Simulation summary

DFT (PBEsol) gives BiPt in P6_3/mmc (fixed PtSb cell) (remark: doubtful) a mean magnitude of the group velocity on the Fermi surface of 8.827 10⁵ m/s. DFT (PBEsol) predicts that V2Mg3S8 in R-3m has a volume of 21.2 Å3/atom. HISS+SOC gives PbAu2Ag in Cmc2_1 (fixed AgAu2Sn cell) a computed bandgap energy of 0.00 eV. SCAN predicts that AlCsSe2 in C2/c has a volume of 34.3 Å3/atom.